Computed values

## Mn4Si7 in P-4c2, temperature: 300
Boltzmann equation in PET-MAD, on a structure that the potential relaxed and DFT didn't results
off-diagonal fraction κ_OD/κ_L at room temperature (phonon Boltzmann transport, MLFF): 42.78 %
4-phonon scattering normalised by total scattering for heat-transporting modes at room temperature (phonon Boltzmann equation, MLFF): 5.0 %
κ-weighted median phonon MFP (MLIP, BTE, 300 K): 3.2 nm
lattice contribution to the a-axis thermal conductivity at room temperature (MLFF + BTE): 2.61 W/(m K)
lattice contribution to the thermal conductivity along b at room temperature (Boltzmann transport, ML interatomic potential): 2.61 W/(m K)
κ_L along c at room temperature (MLIP-BTE): 1.75 W/(m K)
lab value: MnSi1.75 (alloy): thermal conductivity = 3.25 W/(m K) (single crystal, along a, lattice part, Wiedemann-Franz carrier part subtracted), thermal conductivity = 2.53 W/(m K) (single crystal, along c, lattice part, Wiedemann-Franz carrier part subtracted)

## (001)-oriented BiPtO surface in P4/nmm
r2SCAN meta-GGA results
surface energy: 0.27 J m⁻²

## Cu2GeO3 in Cm
HSE06 hybrid DFT results
calculated band gap E_g: 1.88 eV

## WMo2S6 in Cmcm
HSE06+D3 results
calculated smallest direct gap: 1.49 eV
crystallographic density D_x: 6.28 g cm⁻³
E_compound − E_competing phases: 0 meV/atom

## SrCaAg2As2 in P-3m1
HSE06 hybrid DFT results
calculated band gap E_g: 0.38 eV

## HfZr2N3 in P-3m1
r2SCAN meta-GGA results
calculated band gap E_g: 0.00 eV

## HgWS2 in R3m
HSE06 hybrid DFT results
calculated band gap E_g: 0.34 eV

## Na2TiSe3 in C2/m, (131) surface
r2SCAN+rVV10 results
surface energy: 0.35 J m⁻²

## magnesium orthovanadate (Mg3V2O8) in R-3m
r2SCAN meta-GGA results
ΔH_f: -2.82 eV/atom

## (041)-oriented BiSn2Te3 surface in Cmcm
r2SCAN+rVV10 results
workfunction: 4.10 eV

## Na8Li(CN2)3(N3)3 in P4/mmm
r2SCAN meta-GGA results
compression modulus: 37 GPa

## Ag2ZnGeTe4 in I-42m
r2SCAN+rVV10 results
rigidity modulus: 15 GPa
E-modulus: 42 GPa